Computed values

Formula, Space group, System, Functional, E_vac − EF [eV]
(110) Mg₅Zn surface, No. 123, 4.5 Å film, LDA, 3.8